At the ωB97M-V//ωB97X-D3(BJ) level, the gas-phase dissociation WF6(thf)⁻ (in loosely held pieces) → WF5(thf)⁻ + F (thf: tetrahydrofuran) (remark: not checked against measurements) shows a reaction energy for dissociation at 0 K of 5.25 eV.
At the ωB97M-V//ωB97X-D3(BJ) level, the gas-phase dissociation Ni(OH)(iPr-amd)⁻ → Ni(OH) + iPr-amd⁻ (iPr-amd: N,N'-diisopropylacetamidinato) (remark: not checked against measurements) shows a reaction energy for dissociation at 0 K of 2.79 eV.
At the ωB97M-V//ωB97X-D3(BJ) level, the gas-phase dissociation YCp2H⁻ → YCp2 + H⁻ (remark: not checked against measurements) shows a reaction energy for dissociation at 0 K of 2.67 eV.
According to ωB97M-V//ωB97X-D3(BJ), the gas-phase dissociation Zr(vinyl)(NMe2)3⁻ → Zr(NMe2)3 + C2H3⁻ (remark: not checked against measurements; the ion is at best metastable) has a reaction energy for dissociation at 0 K of 2.78 eV.
At the ωB97M-V//ωB97X-D3(BJ) level, the gas-phase dissociation MoO2Cl2(thf)⁻ (in loosely held pieces) → MoO2Cl(thf) + Cl⁻ (thf: tetrahydrofuran) (remark: not checked against measurements) shows a reaction energy for dissociation at 0 K of 2.21 eV.
At the ωB97M-V//ωB97X-D3(BJ) level, the gas-phase dissociation LaCp2(SiH3)⁻ → LaCp(SiH3) + Cp⁻ (remark: not checked against measurements) shows a reaction energy for dissociation at 0 K of 3.44 eV.
At the ωB97M-V//ωB97X-D3(BJ) level, the gas-phase dissociation As(NHMe)3⁺ → As(NHMe)2 + NHMe⁺ (rearranged) (remark: not checked against measurements) shows a reaction energy for dissociation at 0 K of 1.05 eV.
According to ωB97M-V//ωB97X-D3(BJ), the gas-phase dissociation Hf(NMe2)2(OEt)⁺ → Hf(NMe2)(OEt) + NMe2⁺ (rearranged) (remark: not checked against measurements) has a reaction energy for dissociation at 0 K of 3.98 eV.